Computed values

4H-silver in P63/mmc (initial symmetry P63/mmc) was studied in PET-MAD-S 1.6 (machine-learned potential), where its energy relative to the face-centred cubic (fcc) structure equals 3.00 meV/atom.